Simulation summary

H interstitial adjacent to the In-terminated InP(001)/Al$_{2}$O$_{3}$ interface, 0.3 Å into the InP from interface 2, the lower cation-terminated (001) face of InP against Al2O3, bonded to 1 O at charge +1, bonded to 1 O at charge -1 by HSE06 (remark: one site in one model; shallow levels aren't counted; includes a wider rearrangement of the stack) -> charge state stable throughout the band gap of InP 1 e